Calculated properties

1. NiSi (nickel monosilicide) in #62, I bound to the Si vacancy, I next to 6 Ni and 3 Si: r2SCAN+rVV10 on rescaled r2SCAN geometries (remark: not checked against measurements; the lowest interstitial has a host atom off its site, which may take a high barrier to reach; the small cell strains the interstitial, raising its energy) interstitial I–vacancy binding energy without zero-point correction (positive = attractive) 4.55 eV, Eb(I–vacancy) for interstitial I (positive = bound, incl. r²SCAN ZPE) 4.55 eV